Simulation summary

DD-r²SCAN predicts that Re on Si's site in β-Si3N4 in P63/m (net spin 0 μB at charge -1 and 1 μB at charge -2, in a metastable form at charge -2) (remark: one charge is never the lowest (negative U); such values missed their lab check) has a lattice relaxation energy in charge state -1, starting from the relaxed structure of charge state -2 of 1.03 eV, a HR factor, q = -1, starting at the q = -2 geometry of 34, an effective mode energy in charge state -1, one-dimensional -1/-2 configuration coordinate of 25 meV, a lattice relaxation energy in charge state -2, starting from the relaxed structure of charge state -1 of 0.83 eV, a HR factor, q = -2, starting at the q = -1 geometry of 29 and an effective mode energy in charge state -2, one-dimensional -1/-2 configuration coordinate of 23 meV.

DD-r²SCAN predicts that interstitial H in monoclinic zirconia in P21/c (total magnetic moment 0 μB for q = +1 and 1 μB for q = 0) (remark: one charge is never the lowest (negative U); such values missed their lab check) has a lattice relaxation energy in charge state +1, starting from the relaxed structure of charge state 0 of 0.94 eV, a HR factor, q = +1, starting at the q = 0 geometry of 19, an effective mode energy in charge state +1, one-dimensional +1/0 configuration coordinate of 43 meV and an effective mode energy in charge state 0, one-dimensional +1/0 configuration coordinate of 39 meV.

DD-r²SCAN gives a substitutional Rh impurity at the Hf site in monoclinic hafnium oxide (spin magnetic moments of 1 and 0 μB in charge states -2 and -3, respectively, metastable in charge state -2) (remark: such values missed their lab check) a lattice relaxation energy in charge state -2, starting from the relaxed structure of charge state -3 of 0.99 eV, a HR factor, q = -2, starting at the q = -3 geometry of 29, an effective mode energy in charge state -2, one-dimensional -2/-3 configuration coordinate of 27 meV, a lattice relaxation energy in charge state -3, starting from the relaxed structure of charge state -2 of 0.95 eV, a HR factor, q = -3, starting at the q = -2 geometry of 28 and an effective mode energy in charge state -3, one-dimensional -2/-3 configuration coordinate of 27 meV.

HISS predicts that a substitutional C impurity at the O site in β-gallium oxide (at the O site with 4 Ga neighbors (average distance 2.01 Å), spin moment 1 μB in the -1 charge state and 0 μB in the -2 charge state, with the -1 charge state in a metastable structure) (remark: such values missed their lab check) has a lattice relaxation energy in charge state -1, starting from the relaxed structure of charge state -2 of 1.16 eV, a HR factor, q = -1, starting at the q = -2 geometry of 28, an effective mode energy in charge state -1, one-dimensional -1/-2 configuration coordinate of 36 meV, a lattice relaxation energy in charge state -2, starting from the relaxed structure of charge state -1 of 1.31 eV, a HR factor, q = -2, starting at the q = -1 geometry of 27 and an effective mode energy in charge state -2, one-dimensional -1/-2 configuration coordinate of 43 meV.

r2SCAN gives a Hf vacancy in HfSiO4 (hafnium silicate) in I41/amd (total magnetic moment 1 μB for q = -3 and 0 μB for q = -4) (remark: one charge is never the lowest (negative U); less sure for a partly filled level; such values missed their lab check) a lattice relaxation energy in charge state -3, starting from the relaxed structure of charge state -4 of 0.51 eV, a HR factor, q = -3, starting at the q = -4 geometry of 10, an effective mode energy in charge state -3, one-dimensional -3/-4 configuration coordinate of 29 meV, a lattice relaxation energy in charge state -4, starting from the relaxed structure of charge state -3 of 0.57 eV, a HR factor, q = -4, starting at the q = -3 geometry of 12 and an effective mode energy in charge state -4, one-dimensional -3/-4 configuration coordinate of 32 meV.

r2SCAN gives interstitial Ca in diamond cubic silicon (total magnetic moment 1 μB for q = +1 and 2 μB for q = 0) (remark: the spin is unsure; such values missed their lab check) a lattice relaxation energy in charge state +1, starting from the relaxed structure of charge state 0 of 0.01 eV and a lattice relaxation energy in charge state 0, starting from the relaxed structure of charge state +1 of 0.01 eV.

r2SCAN predicts that the As–vacancy complex (As_N–V_Ga) in wurtzite gallium nitride in P63mc (total magnetic moment 1 μB for q = -2 and 0 μB for q = -3) (remark: one charge would lose its carrier to a band; such values missed their lab check) has a lattice relaxation energy in charge state -2, starting from the relaxed structure of charge state -3 of 0.42 eV, a HR factor, q = -2, starting at the q = -3 geometry of 11, an effective mode energy in charge state -2, one-dimensional -2/-3 configuration coordinate of 31 meV, a lattice relaxation energy in charge state -3, starting from the relaxed structure of charge state -2 of 0.43 eV, a HR factor, q = -3, starting at the q = -2 geometry of 11 and an effective mode energy in charge state -3, one-dimensional -2/-3 configuration coordinate of 30 meV.

HISS gives a substitutional Pt impurity at the Si site in zinc-blende SiGe (ordered alloy, total magnetic moment 1 μB for q = -1 and 0 μB for q = -2) (remark: the same atoms are lower as another defect; the spin is unsure; such values missed their lab check) a lattice relaxation energy in charge state -1, starting from the relaxed structure of charge state -2 of 0.18 eV, a HR factor, q = -1, starting at the q = -2 geometry of 15, an effective mode energy in charge state -1, one-dimensional -1/-2 configuration coordinate of 12 meV, a lattice relaxation energy in charge state -2, starting from the relaxed structure of charge state -1 of 0.13 eV, a HR factor, q = -2, starting at the q = -1 geometry of 13 and an effective mode energy in charge state -2, one-dimensional -1/-2 configuration coordinate of 10 meV.

HSE06 predicts that the Hf–H complex (Hf_Si–H_i) in alpha-quartz silica (spin magnetic moments of 1 and 0 μB in charge states 0 and -1, respectively, metastable in charge state -1) (remark: one charge is never the lowest (negative U); such values missed their lab check) has a lattice relaxation energy in charge state 0, starting from the relaxed structure of charge state -1 of 1.96 eV and a lattice relaxation energy in charge state -1, starting from the relaxed structure of charge state 0 of 2.10 eV.

HSE06 predicts that a Zr vacancy in HfZrO4 (HZO) in Pc (spin magnetic moments of 0 and 1 μB in charge states -2 and -3, respectively, metastable in charge state -3) (remark: a lower electronic state was found; one charge is never the lowest (negative U); from an extrapolated curve; such values missed their lab check) has a lattice relaxation energy in charge state -3, starting from the relaxed structure of charge state -2 of 4.35 eV.

DD-r²SCAN gives a substitutional Be impurity at the Si site in 4H-silicon carbide (Si(h) site, total magnetization 1 μ_B (q = -1) and 0 μ_B (q = -2)) (remark: such values missed their lab check) a lattice relaxation energy in charge state -1, starting from the relaxed structure of charge state -2 of 0.55 eV, a HR factor, q = -1, starting at the q = -2 geometry of 9.2, an effective mode energy in charge state -1, one-dimensional -1/-2 configuration coordinate of 54 meV, a lattice relaxation energy in charge state -2, starting from the relaxed structure of charge state -1 of 0.79 eV, a HR factor, q = -2, starting at the q = -1 geometry of 10 and an effective mode energy in charge state -2, one-dimensional -1/-2 configuration coordinate of 74 meV.

r2SCAN predicts that the Hf–vacancy complex (Hf_In–V_O) in InGaZnO4 (IGZO) in P2/m (ordered cations, In site: 6 O, ⟨d⟩ = 2.19 Å, O site: 1 Ga + 3 In, ⟨d⟩ = 2.15 Å, M = 1 μB (q = +2) and 0 μB (q = +1), metastable state for q = +1) (remark: one charge is never the lowest (negative U); the pair isn't bound at some charges; from an extrapolated curve; such values missed their lab check) has a lattice relaxation energy in charge state +1, starting from the relaxed structure of charge state +2 of 0.66 eV and a HR factor, q = +1, starting at the q = +2 geometry of 27.

r2SCAN gives Hf on C's site in C in Fd-3m (net spin 1 μB at charge +1 and 0 μB at charge 0) (remark: such values missed their lab check) a lattice relaxation energy in charge state +1, starting from the relaxed structure of charge state 0 of 0.20 eV, a HR factor, q = +1, starting at the q = 0 geometry of 7.2, an effective mode energy in charge state +1, one-dimensional +1/0 configuration coordinate of 28 meV, a lattice relaxation energy in charge state 0, starting from the relaxed structure of charge state +1 of 0.29 eV, a HR factor, q = 0, starting at the q = +1 geometry of 9.1 and an effective mode energy in charge state 0, one-dimensional +1/0 configuration coordinate of 32 meV.

HISS predicts that a substitutional O impurity at the P site in zinc-blende gallium phosphide in F-43m (total magnetic moment 1 μB for q = 0 and 0 μB for q = -1) (remark: such values missed their lab check) has a lattice relaxation energy in charge state 0, starting from the relaxed structure of charge state -1 of 1.31 eV and a lattice relaxation energy in charge state -1, starting from the relaxed structure of charge state 0 of 0.50 eV.

HISS gives a substitutional Ir impurity at the Al site in alpha-alumina (total magnetic moment 0 μB for q = 0 and 1 μB for q = -1) (remark: such values missed their lab check) a lattice relaxation energy in charge state 0, starting from the relaxed structure of charge state -1 of 1.93 eV, a HR factor, q = 0, starting at the q = -1 geometry of 27, an effective mode energy in charge state 0, one-dimensional 0/-1 configuration coordinate of 66 meV, a lattice relaxation energy in charge state -1, starting from the relaxed structure of charge state 0 of 1.93 eV, a HR factor, q = -1, starting at the q = 0 geometry of 30 and an effective mode energy in charge state -1, one-dimensional 0/-1 configuration coordinate of 58 meV.